At the r2SCAN+rVV10 level, adsorbed H2S on clean InAs(110) (non-dissociative adsorption, θ = 0.64 nm⁻²) (remark: this method missed its lab check) shows an adsorption energy, defined as E(adsorbate/surface) − E(surface) − E(free adsorbate) of -0.79 eV.